Simulation summary

| formula | case | functional | avg. d(Pt–N_ring) [Å] | average Pt–O(hydroxide) bond length [Å] | mean Pt–O(aqua) distance [Å] | no. of H-bonds donated to outer H₂O | number of hydrogen bonds accepted from outer-sphere water molecules |
|---|---|---|---|---|---|---|---|
| [Pt(C$_6$H$_5$N$_3$)(OH)$_4$(H$_2$O)] in water | octahedral, singlet, ligand bound by 1 ring N, protonated at ring N; ligand, in any protonation state: benzotriazole | B3LYP-D4/C-PCM with 12 explicit outer waters | 2.030 | 2.011 | 2.077 | 7 | 6 |